Compound  Symmetry  Case  Functional  Remark  Result
amorphous In2O3  -  In atom (bonded to 5 O at 2.09 to 2.23 Å) (the lower in coupling of 2 such), defect-free, quenched sample 7  r2SCAN with semicore states  such values missed their lab check, which had only other elements; a learned potential made the glass  C_Q (e²qQ/h) of ¹¹⁵In -185 MHz
adsorbed CH2C(C)O → adsorbed CH2CC + adsorbed O on η2-CuAl(001) with Al/Cu termination, lattice axes labelled so that b < c < a  -  -  rev-vdW-DF2  the surface itself rearranges  C-O bond length in the transition state (breaking bond) 1.86 angstrom; ν‡ (magnitude of the imaginary frequency, fixed slab) 380 cm⁻¹; net adsorbate charge at the transition state from Bader analysis -2.93 e; zero-point energy contribution to the forward activation barrier -0.08 eV
bare a-Al2O3  -  C atom (in C2H5S; bonded to 2 H, C and S) of reacted EtSH (split into C2H5S (on Al) and H (on O)), θ = 0.90 nm⁻²  r2SCAN+rVV10  one small patch, and a learned potential made the glass; other products may be lower  internuclear distance of the carbon-hydrogen bond 1.09 angstrom; length of the C–C bond 1.52 angstrom; internuclear distance of the carbon-sulfur bond 1.84 angstrom; Δz above the uppermost heavy atom of the adsorbate-free surface 2.3 angstrom
N dangling bond (backed by two Si) with added H near the interface of Si3N4 on the polar faces of GaN  -  depth 3.4 Å in a-Si3N4 from interface 2 with the N face (000-1) of GaN  HSE  one site in one model; the defect moves or rebonds away from this site; its rebonding leaves an atom further out short of a bond; a lower structure may be missing; a form with H as a separate proton is probably lower; not checked against measurements  energy gain upon attaching an isolated hydrogen atom with the electron chemical potential at the VBM of GaN 3.25 eV
Mn substituting for Si at the coincidence interface of Si-terminated CoSi2(111) with Ta-terminated WC-type TaN(0001)  -  substituting on the most open Si site, one solute atom per 0.86 nm², matched at 7:12 surface cells, rotated by 10.9°, TaN strained by -2.2% and -2.2%  r²SCAN  not checked against measurements; an idealized interface, with no sites tried inside the TaN  E_seg relative to a substitutional site in bulk CoSi2 (negative if bound) 0.81 eV
SiHCl2 adsorbed on Si-terminated CoSi2(111) precovered with 2.7 Me-amd per nm²  -  1.49 nm² cell, Me-amd: N,N'-dimethylacetamidinate  optB88-vdW//rev-vdW-DF2  the same calculation in rev-vdW-DF2 missed its lab check on clean surfaces; the layer has a lower arrangement that the search missed; the clean surface's cell may differ in width  adsorption energy relative to that on the clean surface (positive = destabilized) -0.33 eV
reaction Rh(EtCp)(cod)* → Rh(cyclo[CH2CH2CHCHCH2CHCHCH])(EtCp)* + H* on Rh(111) precovered with 5.7 CO per nm²  -  1.57 nm² cell, cod: 1,5-cyclooctadiene  rev-vdW-DF2  this method missed its lab check on clean surfaces' barriers; the barrier may be too high, as the path starts above the reactants' lowest state  intrinsic activation energy of the surface step, from the adsorbed reactant 0.96 eV; change in transition-state energy from the clean surface, with both energies relative to the gas -0.72 eV
amorphous InGaZnO4  -  O atom (bonded to 2 In, 1 Ga and 1 Zn; 3.43 Å from the defect) at an O vacancy with one H 4.0 Å away (charge -1; as H on metal; the missing O was bonded to 1 In, 1 Ga and 1 Zn; the metals nearest to the vacant site are Ga at 1.4 Å, In at 1.7 Å, Zn at 2.2 Å, Zn at 3.3 Å and In at 3.5 Å)  LAK on r2SCAN geometries  such values missed their lab check; a learned potential made the glass; metals trap two of the electrons, and in HSE06 such forms are almost never as stable as charge +1  electric quadrupole coupling constant C_Q of the O-17 nucleus 3.51 MHz
cubic HfN (hafnium nitride)  Fm-3m  Rh diffusion by exchange with a vacancy, N-site substitutional–vacancy pair, vacancy also on the N site  r²SCAN  not checked against measurements  solute–vacancy binding enthalpy at 0 K (positive when the pair is bound) 0.01 eV
clean Ag(111) single-crystal surface  -  ordered monolayer of the phosphonic acid C11H23O3P (R-PO(OH)2 → RPO3H* + ½ H2, R = undec-10-enyl), grafting density 3.47 molecules/nm², 1 per simulation cell  rev-vdW-DF2  this kind of calculation missed its lab check; such changes were mostly too negative  work function difference (coated minus uncoated) -0.38 eV
pristine Si0.5Ge0.5(100) with buckled dimers in a p(2×2) arrangement  -  O atom (bonded to 2 Si of the surface) of reacted N2O (split into N2 (with no bond to the surface) and O (on Si)), θ = 0.82 nm⁻²  HSE06 ΔSCF on r2SCAN+rVV10 geometries  one random arrangement of the alloy; other products may be lower  O 1s BE (vs. E_vac of the adsorbate-free surface, one-point calibration to experiment) 536.01 eV
cubic Mo3Al  Pm-3n  substitutional Y impurity at the Al site  optB86b-vdW on r2SCAN geometries  not checked against measurements  dissolution energy of Y with elemental bulk Y and Al as reference states 3.50 eV
diamond cubic silicon  Fd-3m  F interstitial next to a substitutional As dopant, net spin moment: 0 μB for charge +2, 1 μB for charge +1  r²SCAN  one charge is never the lowest (negative U); the pair isn't bound at some charges; such energies were too low in their lab check  vertical excitation energy from the defect level to the CBM, initial charge state +1 0.54 eV; vertical photoluminescence energy for hole capture at charge +1 0.24 eV
4H-silicon carbide  -  substitutional S impurity at the C site next to a substitutional Mg impurity at the Si site, 4H polytype, charge +1, spin 1/2, on the quasi-cubic site of C and the quasi-cubic site of Si, about C1 symmetry, nucleus: S with 3 Si at 2.16 to 2.17 Å and 1 Mg at 2.36 Å, part of the defect, 3.29 Å from the atom with the most spin  HSE  -  ³³S nuclear quadrupole coupling constant 12.4 MHz; EFG asymmetry parameter η 0.09; N↑ − N↓ in the atom's Voronoi cell 0.005 electrons; net s-electron spin within the atom's projector augmented-wave sphere -0.001 electrons; spin-up minus spin-down p occupation in the atom's PAW sphere 0.002 electrons; d-projected spin magnetization within the atom's PAW sphere 0.001 electrons
Si2N2O (amorphous, surface groups per nm²: 1.7 NH2, 3.4 OH, 3.4 NH)  -  etch step (*O)Si(OH)3 + H2O(g) → *OH + Si(OH)4(g) (H2O breaking the last Si-O back bond; once the site has reacted with 2 H2O), Si center with Si-O distances of 1.62, 1.62, 1.63 and 1.63 Å before reaction, 1.62 Å bond cleaved, 1.18 nm² simulation cell  rev-vdW-DF2//r2SCAN+rVV10  not checked against measurements; one patch of a glass that a learned potential made; one site of one small amorphous model; the surface is metastable, as it has a lower form  adsorption energy ΔE_ads of the unreacted species (more negative = more strongly bound) -0.54 eV
baddeleyite (zirconia)  -  substitutional C impurity at the O site, on O bonded to 3 Zr at 2.09 Å on average, magnetization 2 μB per cell at charge +2 and 1 μB per cell at charge +1, not the lowest-energy form at charge +2  r²SCAN  one charge is never the lowest (negative U); such values missed their lab check  lattice relaxation energy in charge state +2, starting from the relaxed structure of charge state +1 0.93 eV; Huang–Rhys factor in charge state +2, starting from the geometry of charge state +1 21; effective mode energy in charge state +2, one-dimensional +2/+1 configuration coordinate 36 meV; lattice relaxation energy in charge state +1, starting from the relaxed structure of charge state +2 0.89 eV; Huang–Rhys factor in charge state +1, starting from the geometry of charge state +2 20; effective mode energy in charge state +1, one-dimensional +2/+1 configuration coordinate 36 meV
low quartz (silica)  -  substitutional Zr impurity at the Si site next to a substitutional Al impurity at the Si site, charge 0, spin 1/2, about C1 symmetry, nucleus: Al with 4 O at 1.69 to 1.80 Å, part of the defect, 1.8 Å from the atom with the most spin  PBEsol on HSE06 geometries  HSE06, which gave the structure, may spread the hole too far; the isotropic part lacks core polarization  ²⁷Al isotropic hyperfine coupling constant -24.9 MHz; ²⁷Al anisotropic hyperfine constant b (A∥ = a + 2b) 0.56 MHz
tetragonal ordered AlSb0.5As0.5  P-4m2  substitutional Bi impurity at the Al site, alloy with ordered site occupancies  HSE  -  PL band width W(300 K) for electron capture by the +1 state 0.21 eV
the gas-phase abstraction Rh(C2H4)2(acac) + Br → Rh(CH3C(O)CHC(CH2)O)(C2H4)2 + HBr  -  acac: acetylacetonate  transition-state theory with Eckart tunneling on PBE0-D3(BJ)//ωB97X-D3(BJ)  not checked against measurements; the pair may be trapped as a complex  log10(k∞/cm³ molecule⁻¹ s⁻¹) at 100 °C -13.4; log10(k∞/cm³ molecule⁻¹ s⁻¹) at 200 °C -13.0; log10(k∞/cm³ molecule⁻¹ s⁻¹) at 300 °C -12.7; log10(k∞/cm³ molecule⁻¹ s⁻¹) at 400 °C -12.5
zinc blende gallium arsenide  F-43m  substitutional Zn impurity at the Ga site next to a Ga antisite on the As site, charge 0, spin 1/2, about Cs symmetry, nucleus: As with 4 Ga at 2.46 to 2.48 Å, 3.77 Å from the atom with the most spin, mean of 2 alike  r2SCAN on HSE06 geometries  probably depends on the cell's size  ⁷⁵As nuclear quadrupole coupling constant 21.2 MHz; N↑ − N↓ in the atom's Voronoi cell 0.029 electrons
wurtzite Al0.75Sc0.25N(0001) capacitor with short-circuited V(110) electrodes  -  8 cation planes thick, ordered alloy with zigzag chains of the rarer cation, bcc V strained to fit the film, single domain, planes counted from the interface that the polarization points away from  r2SCAN+rVV10  not checked against measurements; the electrode is strained by up to 5.3%; an interface reacted  N(EF) in cation plane 1 0.053 per eV per cation; N(EF) in cation plane 2 0.0041 per eV per cation; N(EF) in cation plane 3 0.00056 per eV per cation; N(EF) in cation plane 4 9.7e-05 per eV per cation; N(EF) in cation plane 5 0.00026 per eV per cation; N(EF) in cation plane 6 0.0027 per eV per cation
defect complex V_O + 2 H near the heterointerface of an amorphous ZrO2 film on amorphous SiO2  -  0.3 Å from interface 1 on the amorphous ZrO2 side  HISS  one site in one model; not checked against measurements  binding energy of 2 H relative to free atoms (positive = bound), in charge state +1 before and after 4.47 eV; binding energy of 2 H relative to free atoms (positive = bound), in charge state 0 before and after 5.30 eV; binding energy of 2 H relative to free atoms (positive = bound), in charge state -1 before and after 5.41 eV; binding energy of 2 H relative to free atoms (positive = bound), in charge state -2 before and after 5.86 eV; passivation energy gain relative to 2 free H atoms (positive = bound), for the Fermi level at EC in a-ZrO2 5.86 eV
the reaction Ti(C6H6)2(g) + (CH3)3CNH2(g) → TiN(s) + 2 C6H6(g) + CH3C(CH2)CH3(g) + 3/2 H2(g)  -  -  optB88-vdW//rev-vdW-DF2  this method missed its lab check, putting depositions too far uphill  reaction energy (electronic) -2.38 eV; free energy of reaction, ΔGr, at 200 °C and a partial pressure of 1 bar for each gas -4.32 eV; free energy of reaction, ΔGr, at 300 °C and a partial pressure of 1 bar for each gas -4.64 eV; free energy of reaction, ΔGr, at 400 °C and a partial pressure of 1 bar for each gas -4.97 eV
bare W(110)  -  N atom (in C8H21N2Si; bonded to 2 C and Si) of reacted SiH2(NEt2)2 (split into C8H21N2Si (on W) and H (on W)), coverage 0.67 per nm²  r2SCAN on r2SCAN+rVV10 geometries  other products may be lower  initial-state Bader charge of N (no core hole) -1.55 e; N Bader charge (core-hole state, incl. hole charge) -1.34 e; extra electrons in the adsorbate's Bader volumes with the core hole relative to the ground state (overestimate of charge transfer) 0.60